Simulation summary

PBEsol+DMFT predicts that Co substituting for Cu in Cu2Cr3TaS8 (space group P2/m) (1 in 4) (remark: not the ground state) has a largest long-lived d-shell local moment in the paramagnetic state of 3.060 μB and a largest equal-time local magnetic moment of any d shell of 3.304 μB.
PBEsol+DMFT predicts that a K-for-Ca substitution in infinite-layer CaCuO$_2$ (on 1 of 8 sublattice sites) has a largest long-lived d-shell local moment in the paramagnetic state of 0.344 μB and a largest equal-time local magnetic moment of any d shell of 0.843 μB.
PBEsol+DMFT gives a Hf-for-La substitution in LaPd$_2$Au (space group Pmma) (on 1 of 8 sublattice sites) a largest long-lived d-shell local moment in the paramagnetic state of 0.011 μB.
PBEsol+DMFT predicts that BaMnZnSe$_3$ (space group Cmcm) (remark: not the ground state) has a largest long-lived d-shell local moment in the paramagnetic state of 4.831 μB and a largest equal-time local magnetic moment of any d shell of 4.848 μB.
PBEsol+DMFT predicts that L12 Ni$_3$Ge has a largest long-lived d-shell local moment in the paramagnetic state of 0.086 μB and a largest equal-time local magnetic moment of any d shell of 1.004 μB.
PBEsol+DMFT gives the (100) surface of LaCo2P2 (space group P4/nmm) (4.0 Å film) a largest long-lived d-shell local moment in the paramagnetic state of 0.622 μB, a largest equal-time local magnetic moment of any d shell of 1.515 μB and a ratio of the quasiparticle effective mass to the band mass of 1.732.
PBEsol+DMFT gives a (100) surface slab of TaWO$_4$ (~8 Å thick ({001} of the parent tetragonal lattice), outermost Ta replaced by Nb) a largest long-lived d-shell local moment in the paramagnetic state of 0.114 μB, a largest equal-time local magnetic moment of any d shell of 1.382 μB and a ratio of the quasiparticle effective mass to the band mass of 1.012.
PBEsol+DMFT gives a Hf-for-Zr substitution in ScZrCoZn (space group F$\bar{4}$3m) (doped with 25% hafnium) a largest long-lived d-shell local moment in the paramagnetic state of 0.413 μB and a largest equal-time local magnetic moment of any d shell of 1.524 μB.
PBEsol+DMFT predicts that VFe$_6$Ga (space group P4/mmm) has a largest long-lived d-shell local moment in the paramagnetic state of 2.356 μB and a largest equal-time local magnetic moment of any d shell of 2.632 μB.
PBEsol+DMFT predicts that a neutral Hf vacancy (site 1 of 2) in Hf$_2$ZrVSe$_8$ (space group P2/m) (24-atom host supercell) has a largest long-lived d-shell local moment in the paramagnetic state of 0.563 μB and a largest equal-time local magnetic moment of any d shell of 1.844 μB.
PBEsol+DMFT predicts that neutral Ta on the Nb site (site 2 of 2) in Ta$_3$Nb$_2$CrC$_6$ (space group P3m1) (48-atom host supercell) has a largest long-lived d-shell local moment in the paramagnetic state of 1.586 μB and a largest equal-time local magnetic moment of any d shell of 2.372 μB.
PBEsol+DMFT predicts that a Bi-for-Sb substitution in manganese antimonate (MnSb$_2$O$_6$) (space group P$\bar{3}$1m) (doped with 25% bismuth) has a largest long-lived d-shell local moment in the paramagnetic state of 4.875 μB and a largest equal-time local magnetic moment of any d shell of 4.887 μB.
PBEsol+DMFT predicts that a Mn-for-Cr substitution (9-fold site) in Cr$_2$As (space group P4/nmm) (on 1 of 16 sublattice sites) has a largest long-lived d-shell local moment in the paramagnetic state of 3.665 μB and a largest equal-time local magnetic moment of any d shell of 3.887 μB.
PBEsol+DMFT gives Co$_2$AgAl$_2$ (space group R3m) a largest long-lived d-shell local moment in the paramagnetic state of 0.667 μB and a largest equal-time local magnetic moment of any d shell of 1.539 μB.
PBEsol+DMFT gives YVOSe2 (space group C2/m) a largest long-lived d-shell local moment in the paramagnetic state of 2.197 μB and a largest equal-time local magnetic moment of any d shell of 2.497 μB.
PBEsol+DMFT predicts that a Cu-for-Ni substitution (site 3 of 4) in Fe$_2$CoPt$_7$Ni$_4$ (space group P4mm) (doped with 25% copper) has a largest long-lived d-shell local moment in the paramagnetic state of 2.596 μB and a largest equal-time local magnetic moment of any d shell of 2.829 μB.
PBEsol+DMFT predicts that ScTiSi (space group P4/nmm) has a largest long-lived d-shell local moment in the paramagnetic state of 0.275 μB, a largest equal-time local magnetic moment of any d shell of 1.657 μB and a ratio of the quasiparticle effective mass to the band mass of 1.206.
PBEsol+DMFT gives a Pt-for-Ni substitution (site 2 of 5) in Rh$_3$CoNi$_{12}$ (space group P4/mmm) (doped with 8.33% platinum) a largest long-lived d-shell local moment in the paramagnetic state of 1.565 μB and a largest equal-time local magnetic moment of any d shell of 1.860 μB.
PBEsol+DMFT predicts that a Zn-for-Pd substitution (site 3 of 3) in Co$_4$Pd$_3$Ni$_3$ (space group P3m1) (doped with 11.1% zinc) has a largest long-lived d-shell local moment in the paramagnetic state of 1.387 μB and a largest equal-time local magnetic moment of any d shell of 1.811 μB.
PBEsol+DMFT predicts that Rh2NiAl (space group Fm-3m) has a largest long-lived d-shell local moment in the paramagnetic state of 0.548 μB, a largest equal-time local magnetic moment of any d shell of 1.181 μB and a ratio of the quasiparticle effective mass to the band mass of 1.774.
PBEsol+DMFT predicts that a (110) surface slab of NiFe (approx. thickness: 10 Å, orientation: {110} (parent cubic basis)) has a largest long-lived d-shell local moment in the paramagnetic state of 2.699 μB and a largest equal-time local magnetic moment of any d shell of 2.859 μB.
PBEsol+DMFT gives a Hf-for-Zr substitution in ZrMn$_4$In (space group F$\bar{4}$3m) (on 1 of 4 sublattice sites) a largest long-lived d-shell local moment in the paramagnetic state of 3.051 μB and a largest equal-time local magnetic moment of any d shell of 3.360 μB.
PBEsol+DMFT gives a neutral Ti vacancy (14-fold site) in Ti$_2$V$_5$W$_5$ (space group P3m1) (36-atom host supercell) a largest long-lived d-shell local moment in the paramagnetic state of 0.460 μB and a largest equal-time local magnetic moment of any d shell of 1.923 μB.
PBEsol+DMFT predicts that a (001) slab of RhCo$_4$ (space group I4/mmm) (8.7 Å thick) has a largest long-lived d-shell local moment in the paramagnetic state of 1.495 μB, a largest equal-time local magnetic moment of any d shell of 1.831 μB and a ratio of the quasiparticle effective mass to the band mass of 4.299.
PBEsol+DMFT predicts that tavorite LiFeSO$_4$F (space group P$\bar{1}$) has a largest long-lived d-shell local moment in the paramagnetic state of 3.886 μB and a largest equal-time local magnetic moment of any d shell of 3.901 μB.
PBEsol+DMFT gives a neutral Co vacancy in Fe9Co2Pt (space group P4/mmm) (24-atom cell) a largest long-lived d-shell local moment in the paramagnetic state of 2.411 μB and a largest equal-time local magnetic moment of any d shell of 2.698 μB.
PBEsol+DMFT gives Ir substituting for Co in MnCoGa2 (space group P4/mmm) (1 in 8) a largest long-lived d-shell local moment in the paramagnetic state of 2.915 μB and a largest equal-time local magnetic moment of any d shell of 3.223 μB.
PBEsol+DMFT gives a (110) slab of Ru$_4$CoAl$_5$ (space group P4/mmm) (4.2 Å thick) a largest long-lived d-shell local moment in the paramagnetic state of 0.858 μB, a largest equal-time local magnetic moment of any d shell of 1.553 μB and a ratio of the quasiparticle effective mass to the band mass of 1.770.
PBEsol+DMFT predicts that Rb$_2$NbCl$_6$ (space group Fm$\bar{3}$m) has a largest long-lived d-shell local moment in the paramagnetic state of 0.914 μB and a largest equal-time local magnetic moment of any d shell of 1.591 μB.
PBEsol+DMFT gives a neutral O interstitial defect in Li$_2$CrCl$_4$ (space group C2/c) (28-atom host supercell) (remark: not the ground state) a largest long-lived d-shell local moment in the paramagnetic state of 3.967 μB and a largest equal-time local magnetic moment of any d shell of 4.023 μB.
PBEsol+DMFT predicts that an As-for-Al substitution (12-fold site) in φ-Mn$_3$Al$_{10}$ (on 1 of 20 sublattice sites) has a largest long-lived d-shell local moment in the paramagnetic state of 0.632 μB and a largest equal-time local magnetic moment of any d shell of 1.989 μB.
PBEsol+DMFT gives a F-for-C substitution (next to 6 W) in Ti$_2$W$_3$C$_2$N$_3$ (space group P3m1) (on 1 of 8 sublattice sites) a largest long-lived d-shell local moment in the paramagnetic state of 0.157 μB and a largest equal-time local magnetic moment of any d shell of 1.495 μB.